First-principles data

At the r2SCAN meta-GGA level, Ni4GeSi3 (P2_1/m, no. 11) shows a hyperbolic window width ΔE of 0.00 eV, a CIELAB chroma C*ab of 5, a L* of 77.4, a red–green coordinate a* of -2, a CIELAB yellow-blue coordinate b* of 5 and a plasma energy (minimum over polarisation directions) of 4.69 eV.

At the r2SCAN meta-GGA level, Ni (Fm-3m, no. 225) shows a hyperbolic window width ΔE of 0.00 eV, a CIELAB chroma C*ab of 3, a L* of 87, a red–green coordinate a* of -2, a CIELAB yellow-blue coordinate b* of -2 and a plasma energy (minimum over polarisation directions) of 7.80 eV.

According to r²SCAN+rVV10, YNi2Si2 (I4/mmm) has a hyperbolic window width ΔE of 0.00 eV, a CIELAB chroma C*ab of 8, a L* of 70, a red–green coordinate a* of 8, a CIELAB yellow-blue coordinate b* of 2 and a plasma energy (minimum over polarisation directions) of 4.61 eV.

According to r2SCAN meta-GGA, Heusler Pd2MnSn has a hyperbolic window width ΔE of 0.00 eV, a CIELAB chroma C*ab of 13.7, a L* of 69, a red–green coordinate a* of 12, a CIELAB yellow-blue coordinate b* of 6 and a plasma energy (minimum over polarisation directions) of 6.79 eV.

According to r2SCAN meta-GGA, Y2Cu2In (P4/mbm, no. 127) has a hyperbolic window width ΔE of 0.00 eV, a CIELAB chroma C*ab of 6, a L* of 73, a red–green coordinate a* of 6, a CIELAB yellow-blue coordinate b* of 0.0 and a plasma energy (minimum over polarisation directions) of 3.35 eV.

At the r²SCAN+rVV10 level, YPtBi (F-43m) shows a hyperbolic window width ΔE of 0.00 eV, a CIELAB chroma C*ab of 3, a L* of 76, a red–green coordinate a* of 0.00, a CIELAB yellow-blue coordinate b* of -3 and a solar-weighted absorptance of a planar surface of 54 %.

At the r2SCAN meta-GGA level, LaCoSiN (P4/nmm, no. 129) shows a hyperbolic window width ΔE of 0.00 eV, a CIELAB chroma C*ab of 2, a L* of 65, a red–green coordinate a* of 1, a CIELAB yellow-blue coordinate b* of -2 and a plasma energy (minimum over polarisation directions) of 3.33 eV.

At the r2SCAN meta-GGA level, AcNiZn2 (Pnma, no. 62) shows a hyperbolic window width ΔE of 0.00 eV, a CIELAB chroma C*ab of 1, a L* of 82, a red–green coordinate a* of -1, a CIELAB yellow-blue coordinate b* of 1 and a plasma energy (minimum over polarisation directions) of 2.24 eV.